Computed values

Si(100)-(2×1), with one Cl on each dimer atom, recoil ejection of SiCl from the surface, kick along the outward normal to the group SiCl as a whole, which has 3 Si-Si bonds to the surface and whose Si lies 1.94 Å below the highest atom, 1.18 nm² cell at 0 K, one trajectory after a recoil of 9.525 eV by r2SCAN molecular dynamics → backward pull on the SiCl unit 9.72 fs into the trajectory 3.43 eV/Å, backward pull on the SiCl unit 20.2 fs into the trajectory 4.71 eV/Å, backward pull on the SiCl unit 33.86 fs into the trajectory 3.84 eV/Å, backward pull on the SiCl unit 50.64 fs into the trajectory 1.79 eV/Å, backward pull on the SiCl unit 69.3 fs into the trajectory 1.45 eV/Å, backward pull on the SiCl unit 91.64 fs into the trajectory 1.03 eV/Å